Calculated properties

Boltzmann equation in the hybrid HSE06 predicts that rock-salt barium oxide [Fm3̄m, no. 225] (temperature: 600) has a mean relative phonon linewidth at 600 K (BTE, HSE06) of 28.20 %. Boltzmann equation in the hybrid HSE06 gives BeCrP₂O₇ [P2₁, no. 4] (temperature: 600) a mean relative phonon linewidth at 600 K (BTE, HSE06) of 4.30 % and a coherence fraction κ_C/κ_L at 600 K (HSE06, BTE) of 32.76 %.